Simulation summary

* SrSnP₂O₈ [C2/m]: r²SCAN average electron effective mass 0.63 m_e
* PbSi3Ge4 [P3m1]: PBEsol+SOC D(E) averaged from about 0.2 eV below to about 0.2 eV above E_F 0.159 states/eV per atom